DFT results

Task: estimate the r²SCAN result for V6CoNi (Pm-3).
Answer: energy of formation -0.16 eV/atom

Task: estimate the HSE result for olivine-type CaMnGeO4.
Answer: energy of formation -2.29 eV/atom

Task: estimate the r2SCAN+rVV10 result for Mg3Pd4In2 (R-3m).
Answer: energy of formation -0.65 eV/atom

Q: What does r²SCAN give for La3Rh4P4 (Immm)?
A: The energy of formation is -1.34 eV/atom.

Task: estimate the r²SCAN result for TbNiZn (P-62m).
Answer: energy of formation -0.45 eV/atom

Task: estimate the r²SCAN result for DyCuSn (P63mc).
Answer: energy of formation -0.68 eV/atom

Task: estimate the r²SCAN result for Sc2RhIn (Fm-3m).
Answer: energy of formation -0.68 eV/atom

Task: estimate the r²SCAN result for Zn3BeS4 (R3m).
Answer: energy of formation -1.01 eV/atom

Q: What does GGA-PBEsol give for Co4AlGe3 (R3)?
A: The energy of formation is -0.36 eV/atom.

Q: What does r2SCANh give for Ga26VN27 (Fm-3m)?
A: The energy of formation is -0.23 eV/atom.

Task: estimate the r²SCAN result for Sc2CoIn (P4/mmm).
Answer: energy of formation -0.47 eV/atom

Q: What does r2SCAN+D4 give for ordered Ta1.5Nb0.5Se (P4mm)?
A: The energy of formation is -0.58 eV/atom.

Q: What does r²SCAN give for MgSc6S8 (Fm-3m)?
A: The energy of formation is -2.12 eV/atom.

Task: estimate the r²SCAN result for Li5In4 (P-3m1).
Answer: energy of formation -0.38 eV/atom

Q: What does r²SCAN give for ZrNbCF (R3m)?
A: The energy of formation is -1.44 eV/atom.

Q: What does r²SCAN give for Hf5Te (C2/m)?
A: The energy of formation is -0.15 eV/atom.

Task: estimate the r²SCAN result for CuPtPS2 (Cmc21).
Answer: energy of formation -0.55 eV/atom

Q: What does r2SCAN+rVV10 give for Rb2CaF4 (I4/mmm)?
A: The energy of formation is -3.51 eV/atom.

Q: What does r2SCAN+rVV10 give for Ba3MgTa2O9 (P-3m1)?
A: The energy of formation is -3.38 eV/atom.

Q: What does r2SCAN+rVV10 give for β-Zn2V2O7 (C2/m)?
A: The energy of formation is -2.25 eV/atom.

Task: estimate the r²SCAN result for Mn6FeCo5 (Immm).
Answer: energy of formation -0.09 eV/atom

Q: What does r2SCAN+rVV10 give for Ag16Zn8FeSn7Te8S24 (Cm)?
A: The energy of formation is -0.38 eV/atom.

Q: What does r²SCAN give for Cs2Pt3Se4 (Fmmm)?
A: The energy of formation is -0.84 eV/atom.

Task: estimate the HSE result for monoclinic yttrium oxide.
Answer: energy of formation -3.67 eV/atom
In the lab, Y2O3 (Ia-3) shows a formation enthalpy of -1906.7 kJ/mol.